Calculated properties

| Crystal | Symmetry | Theory | Result |
|---|---|---|---|
| Cl6KRuZn | P312 | r2SCAN+rVV10 | effective density of valence states at 300 K 4.5e+20 per cm³; distance to the next valence band of its spin 0.00 eV; distance to the valence top of the other spin 0.34 eV |
| MgSc2VO6 | P1 | r2SCAN+U | effective density of valence states at 300 K 5.9e+20 per cm³; distance to the next valence band of its spin 1.53 eV; distance to the valence top of the other spin 1.59 eV |
| CePrO2Te | I4mm | r2SCAN | effective density of valence states at 300 K 1.3e+21 per cm³; distance to the next valence band of its spin 1.28 eV; distance to the valence top of the other spin 1.35 eV |
| CrF6In2K | Pnnm | r2SCAN+U | effective density of valence states at 300 K 8.6e+19 per cm³; distance to the next valence band of its spin 0.00 eV; distance to the valence top of the other spin 0.27 eV |
| ZnIn2VO6 | P1 | r2SCAN+U | effective density of valence states at 300 K 3.4e+20 per cm³; distance to the next valence band of its spin 1.13 eV; distance to the valence top of the other spin 1.12 eV |
| F6Tl2V | C2/m | r2SCAN+U | effective density of valence states at 300 K 4.4e+20 per cm³; distance to the next valence band of its spin 1.36 eV; distance to the valence top of the other spin 1.41 eV |
| F6HgPdRb | C2 | r2SCAN | effective density of valence states at 300 K 1.5e+21 per cm³; distance to the next valence band of its spin 1.04 eV; distance to the valence top of the other spin 0.90 eV |
| CoO8Tc2 | P-3m1 | r2SCAN+U+rVV10 | effective density of valence states at 300 K 3.3e+20 per cm³; distance to the next valence band of its spin 0.15 eV; distance to the valence top of the other spin 0.66 eV |
| C12H18Mn3N4O18 | P-1 | r2SCAN+U+rVV10 | effective density of valence states at 300 K 3.5e+20 per cm³; distance to the next valence band of its spin 0.58 eV; distance to the valence top of the other spin 0.30 eV |
| CoFeCrO4 | P41 | r2SCAN+U | effective density of valence states at 300 K 4.5e+20 per cm³; distance to the next valence band of its spin 0.00 eV; distance to the valence top of the other spin 0.12 eV |
| BaF11Ti2 | Ima2 | r2SCAN | effective density of valence states at 300 K 6.7e+20 per cm³; distance to the next valence band of its spin 0.00 eV; distance to the valence top of the other spin 0.01 eV |
| F6LiNa2V | P21/c | r2SCAN+U | effective density of valence states at 300 K 1.4e+21 per cm³; distance to the next valence band of its spin 0.00 eV |
| Ni4O9P2 | P21/c | r2SCAN+U | effective density of valence states at 300 K 2.5e+20 per cm³; distance to the next valence band of its spin 0.00 eV; distance to the valence top of the other spin 0.11 eV |
| K2Ag2US4 | C2/m | r2SCAN | effective density of valence states at 300 K 1.1e+20 per cm³; distance to the next valence band of its spin 0.37 eV; distance to the valence top of the other spin 0.80 eV |
| Ca5Cl12Mn | C2/m | r2SCAN+U+rVV10 | effective density of valence states at 300 K 2.2e+21 per cm³; distance to the next valence band of its spin 0.00 eV; distance to the valence top of the other spin 0.59 eV |
| Na3UI2Cl6 | C2/m | r2SCAN+U | effective density of valence states at 300 K 1.1e+21 per cm³; distance to the next valence band of its spin 0.00 eV; distance to the valence top of the other spin 0.01 eV |
| NiO8PdV2 | P-3m1 | r2SCAN+U | effective density of valence states at 300 K 1.1e+20 per cm³; distance to the next valence band of its spin 0.45 eV; distance to the valence top of the other spin 0.16 eV |
| BaS5U2 | P21/c | r2SCAN | effective density of valence states at 300 K 2.5e+20 per cm³; distance to the next valence band of its spin 0.00 eV; distance to the valence top of the other spin 0.75 eV |
| Cs2UCl6 (cesium hexachlorouranate(IV)) | P-3m1 | r2SCAN+U | effective density of valence states at 300 K 3e+20 per cm³; distance to the next valence band of its spin 0.07 eV; distance to the valence top of the other spin 1.56 eV |
| CaCoLa2O6 | P21/c | r2SCAN+U | effective density of valence states at 300 K 1.4e+20 per cm³; distance to the next valence band of its spin 0.02 eV; distance to the valence top of the other spin 0.21 eV |
| Cr3O8Tl | P-3 | r2SCAN+U | effective density of valence states at 300 K 3.5e+20 per cm³; distance to the next valence band of its spin 0.03 eV; distance to the valence top of the other spin 0.82 eV |
| KTi(SO4)2·H2O | P21/m | r2SCAN+U | effective density of valence states at 300 K 1.2e+21 per cm³; distance to the next valence band of its spin 0.00 eV; distance to the valence top of the other spin 2.02 eV |
| Cl6In2U | P21/c | r2SCAN+U | effective density of valence states at 300 K 6.6e+20 per cm³; distance to the next valence band of its spin 0.00 eV; distance to the valence top of the other spin 0.19 eV |
| mikasaite (ferric sulfate) | - | r2SCAN+U | effective density of valence states at 300 K 1.1e+21 per cm³; distance to the next valence band of its spin 0.00 eV; distance to the valence top of the other spin 0.06 eV |